Computed values

Ag2GaAlSe4 [I-42m]
functional: DFT (PBEsol)
bulk modulus K: 61 GPa